DFT results

[r²SCAN+rVV10] C4H6N2O7SSr [P-1]: exfoliation energy = 36.4 meV/Å^2, energy of exfoliation = 54 meV atom⁻¹, monolayer ionization energy = 6.35 eV, monolayer EA = 2.97 eV